Calculated properties

We ran DFT-PBEsol on a Ni$_{Al}$ center (next to 1 As and 3 Sb) in rhombohedral ordered AlAs$_{0.5}$Sb$_{0.5}$ in R3m (1 in 14) (remark: doubtful) and found that its net spin magnetisation per cell is 0.998 μB and its largest atomic spin magnetic moment is 0.429 μB. We ran DFT-PBE on orthorhombic Nb$_{3}$Hf$_{2}$CN$_{4}$ in Immm and found that its average DOS within approximately ±0.4 eV of the Fermi level is 0.393 states/eV per atom. We ran optB88-vdW on the (010) surface of InSn in C2/m (9.9 Å film) (remark: doubtful: the k-mesh, or the interpolation on it, may be too coarse) and found that its average DOS within approximately ±0.2 eV of the Fermi level is 0.452 states/eV per atom. When hexagonal ordered Mo$_{0.5}$W$_{0.5}$Se$_{2}$ in P$\bar{6}$m2 is calculated with PBE+D3(BJ), the a-axis lattice constant is 3.279 Å and the c is 12.76 Å.